Calculated properties

## B1 indium(III) phosphide, Si_In defect, sublattice concentration 1/16
OFR2 results
remark: doubtful: it includes the strain energy of another functional's geometry
ΔE_sub: 0.4 eV